Computed values

r2SCAN+rVV10 predicts that RbKAg2Br4 in I222 has an electron density-of-states effective mass of 0.94 m_e, an effective DOS Nc (T = 300 K) of 2.3e+19 per cm³, a CB1–CB2 separation of 1.53 eV, a hole effective mass mp* of 0.64 m_e, a valence-band density-of-states effective mass of 0.76 m_e and an effective density of states for holes at T = 300 K of 1.6e+19 per cm³.

r2SCAN+U predicts that NiMn5O4(BO3)2 in No. 26 has an electron density-of-states effective mass of 5.3 m_e, an effective DOS Nc (T = 300 K) of 3.1e+20 per cm³, a gap to the next-higher conduction band in the same spin channel of 0.08 eV, a hole effective mass mp* of 5.1 m_e, a valence-band density-of-states effective mass of 4.9 m_e and an effective density of states for holes at T = 300 K of 2.8e+20 per cm³.

r2SCAN+rVV10 gives Fr2PtCl6 in No. 225 an electron density-of-states effective mass of 1.9 m_e, an effective DOS Nc (T = 300 K) of 6.8e+19 per cm³, a CB1–CB2 separation of 0.54 eV, a hole effective mass mp* of 12 m_e, a valence-band density-of-states effective mass of 26 m_e and an effective density of states for holes at T = 300 K of 3.4e+21 per cm³.

r2SCAN+rVV10 gives CuGa2Se3I in No. 8 an electron density-of-states effective mass of 0.21 m_e, an effective DOS Nc (T = 300 K) of 2.3e+18 per cm³, a CB1–CB2 separation of 0.32 eV, a hole effective mass mp* of 0.82 m_e, a valence-band density-of-states effective mass of 2.5 m_e and an effective density of states for holes at T = 300 K of 9.9e+19 per cm³.